Calculated properties

r2SCAN+D3(BJ) predicts that a neutral astatine vacancy (site 3 of 4) in CdAt3 (C2, #5) (32-site supercell) has a net spin magnetic moment per cell of 1 μ_B and a max. atomic spin moment ms of 0.152 μ_B.
MS1 predicts that MgCrFe2B4 (Pmmm, #47) has a N(E) within ~0.4 eV of EF of 0.290 states/eV per atom, a spin polarisation in the vicinity of the Fermi level of -10.35 % and a max. atomic spin moment ms of 1.558 μ_B.
DFT-r2SCAN predicts that neutral interstitial nitrogen in Ti7TaC4 (R3m, #160) (24-site supercell) has a maximum host-atom displacement of 0.077 angstrom.
DFT-PBEsol predicts that a neutral zinc vacancy (next to 3 S and 1 Te) in Zn5S4Te (I-4, #82) (30-site supercell) has a calculated largest spacing between adjacent energy levels near the Fermi level of 1.780 eV and a calculated E_LUMO − E_HOMO of 0.000 eV.
DFT-r2SCAN gives a (110)-oriented Pb3Sn2Se2Te3 surface (C2/m, #12) (8.3 Å thick) a surface energy per unit area of 0.3 J/m2.
r2SCAN+rVV10 predicts that Sr substituting for La in MgLaCu2Al (I-4m2) (1 in 5) has a N(E) within ~0.4 eV of EF of 0.671 states/eV per atom.
DFT-HSE06 gives Ag substituting for K in K2ZnO2 (Ibam) (1 in 12) a calculated largest spacing between adjacent energy levels near the Fermi level of 3.010 eV and a calculated E_LUMO − E_HOMO of 3.010 eV.
SevenNet-l3i5 (machine-learned potential) predicts that a (001)-oriented LuBiO4 surface (P2/c, #13) (5.4 Å thick) (remark: doubtful) has a surface energy per unit area of 0.9 J/m2.
DFT-HSE06 predicts that MgCd3Se2Te2 (P3m1) has a calculated largest spacing between adjacent energy levels near the Fermi level of 1.154 eV and a calculated E_LUMO − E_HOMO of 1.154 eV.
SOGGA predicts that the (101) surface of Au2Sn (I4/mmm) (13.6 Å film) has a surface energy per unit area of 0.9 J/m2.
DFT-HSE06 gives the (100) surface of ZrTa2WC4 (I-4m2) (8.9 Å film) a N(E) within ~0.2 eV of EF of 0.320 states/eV per atom.
DFT-r2SCAN gives a (010) film of BaZnP (about 12 Å thick (on the ordered crystal's own axes), with Cu for the outermost Zn) an ionisation energy of 2.6 eV.